In experiments on unstrained Ni0.75Pt0.25 (alloy), the saturation moment per atom is 0.44 μB. Within WC, PtNi3 [Pmmm, No. 47] (+1.6% [010] uniaxial strain) is found to have a magnetic moment of 0.58 μB per atom.